ordered TiGa0.5Al0.5 (Fm-3m, #225) was studied in MS-B86bl, where its calculated band-gap energy equals 0.0 eV.
HfZrCSe (P-6m2) was studied in HSE06, where its calculated band-gap energy equals 0.0 eV.